DFT results

low-density a-InGaZnO₄ (ρ = 4.75 g/cm³), In atom (bonded to 5 O; 3.66 Å from the defect) at interstitial H (charge +1; as a hydroxyl; nearest metals Ga at 2.6 Å, In at 2.8 Å, Ga at 2.9 Å, Zn at 3.0 Å and Zn at 3.4 Å) by DFT (r2SCAN) (remark: such values missed their lab check, which had only other elements; a learned potential made the glass) -> indium-115 quadrupolar coupling C_Q 238 MHz, quadrupolar asymmetry parameter η_Q 0.81